First-principles data

- RuPtCu2Al8 (C222), neutral Al vacancy (next to 11 Al, 2 Cu and 2 Pt), 36-atom cell, from the pure elements: PBEsol energy of formation 1.33 eV
- ordered WSe1.5Te0.5 (P3m1, No. 156), neutral missing W atom (VW) (next to 6 Se), 24-atom supercell, referenced to the pure elements: PET-OMat-S+D3(BJ) (machine-learned potential) energy of formation 4.32 eV
- 2H-zinc sulfide(11-20) surface, 3.8 Å thick layer: PBEsol E_vac − E_VBM 6.31 eV; vs experiment: ZnS (phase not stated): ionisation energy 7.5 eV (photothreshold)
- bismuth bromide, sheet: LAK conduction band minimum below the vacuum level 4.17 eV
- L12 FePd3 (Pm-3m): PBEsol volume 14.1 Å³/atom
- CsTlI2(10-10) surface (P-3m1, No. 164), 18.0 Å thick layer: SevenNet-l3i5 (machine-learned potential) surface energy per unit area 0.06 J/m^2
- Ge2Bi3SbTe8 (Pm), sheet, 2 layers: rev-vdW-DF2 calculated Eg 0.55 eV
- CoCu2 (I4/mmm, No. 139): MACE-MPA-0 (machine-learned potential) bulk modulus 147 GPa
- Cd4Hg2S3Se3 (P3m1), neutral Li interstitial, 36-atom cell: r2SCAN (remark: doubtful: the moment doesn't fit the electron count, so bands are partly filled on this k-mesh) M_tot per cell 0.555 μB, maximum atom-resolved spin moment 0.031 μB
- beta-gallium selenide (P63/mmc, No. 194), sheet, 2 monolayers: LDA conduction band minimum below the vacuum level 4.13 eV; vs experiment: GaSe (phase not stated): electron affinity 3.35 eV
- CuAl3 (P4/mmm, No. 123): r2SCAN+D3(BJ) DOS within ~0.4 eV of EF 0.324 states/eV per atom
- fcc titanium(111) surface, 9.5 Å thick layer: PBE workfunction 4.51 eV; vs experiment: Ti (P63/mmc): work function 4.09 eV (thermionic emission)